formula, symmetry, system, method, cell volume per atom [Å^3/atom]
MoRu4Co, R3, +0.8% biaxial strain in the (0001) plane, r²SCAN+rVV10, 13
Ni9In2Sb, "P-3m1, #164", -, PET-OMat-S (machine-learned potential), 13